DFT results

crystal; space group; case; method; result
Ag5Ti2F13 (silver titanium fluoride); C2/m, no. 12; +1.5% biaxial strain in the (001) plane; PBEsol; computed VBM–CBM gap 1.79 eV
A15 niobium-germanium; -; -; WC; density of states N(E) averaged over approximately EF ± 0.2 eV 1.340 states/eV per atom
Cd2ZnSe3; I-4m2; +3% biaxial strain in the (001) plane, other dimensions held; PBE; me* 0.05 m0
CoCu3; P-6m2; -; MACE-MPA-0 (machine-learned potential); bulk modulus 137 GPa